Simulation summary

According to HSE06, Sr2CuTaO6 in C2/m has a density of 7.06 g cm⁻³.
At the r²SCAN+rVV10 level, Sr₂Mn₂BiAs₃ in Imm2, no. 44 shows a maximum local magnetic moment of 3.95 Bohr magnetons, a μ_0M of 0.00 T and an energetic preference for ferromagnetism over the lowest-lying alternative ordering of -427.5 meV per magnetic atom.